ordered Hf0.5Zr0.5AuGe2 (space group No. 99) | r²SCAN | DOS at the Fermi level (SOC included) 0.39 per eV per atom